{"formula": "single Br atom on free-standing 1H-MoS2 (monolayer), O_S substitutional defect on the upper face", "case": "binding site reached on arrival from beneath", "xc": "HSE06-D3(BJ) on r2SCAN+rVV10 geometries", "net spin moment [μB]": 1, "computed Γ-point energy gap Eg in a supercell with 81 sheet atoms [eV]": 1.39}
{"formula": "a-InGaZnO4 model prepared by cooling at 270 K/ps", "case": "hydroxyl's O at interstitial H (charge +1)", "xc": "HSE06 ΔSCF on r2SCAN geometries", "remark": "a learned potential made the glass; without the cell's charged background, about 0.2 eV higher per unit of positive charge; some sites include a lasting rearrangement of the glass", "O 1s core-level binding energy shift relative to the O average in the defect-free film, averaged over the 6 sites bonded to 1 In and 2 Zn [eV]": 1.50}